r2SCAN gives intermetallic TiTa2NbCo8 [R3m] a net moment of 1.0 μB/atom.